Computed values

CuAsS [P-3m1], on the lattice of CuAsSe by GGA-PBEsol → density of electronic states g(E) within roughly 0.2 eV on either side of the Fermi level 0.305 states/eV per atom
NZr4 [Pm-3m] by GGA-PBEsol → polycrystalline Poisson's ratio ν (Hill average) 0.275, longitudinal sound velocity v_l (polycrystalline) 5.987 km/s, isotropic aggregate V_S 3.337 km/s, elastic Debye temperature θ_D 419.3 K